1. Y2Sc2InN5 in Imm2: SCAN+rVV10 median of the energy distribution of optical transitions 5.319 eV
2. SrTaNO2 in Pmc21, +2% uniaxial strain along [010]: PBEsol median of the energy distribution of optical transitions 5.584 eV, strain energy 3.682 meV/atom, uniaxial stress σ (positive in tension) 4.524 GPa
3. 8H-SiC, [11-20], [1-100] shear strain component = +3.6%: TM median of the energy distribution of optical transitions 7.333 eV
4. ZnPbMg2Se4 in Pm: r2SCAN median of the energy distribution of optical transitions 5.141 eV
5. tetragonal SnSrO3, -1.2% uniaxial strain parallel to [110]: PBEsol median of the energy distribution of optical transitions 8.368 eV, strain energy 1.416 meV/atom, uniaxial stress σ (positive in tension) -2.667 GPa
6. CoTaSi in F-43m: HSE06 median of the energy distribution of optical transitions 3.941 eV
7. InWN3 in Pmc21, +2% biaxial strain in the (001) plane: HSE06+BSE median of the energy distribution of optical transitions 4.413 eV
8. PdK2F3Cl in Amm2: r2SCAN median of the energy distribution of optical transitions 9.698 eV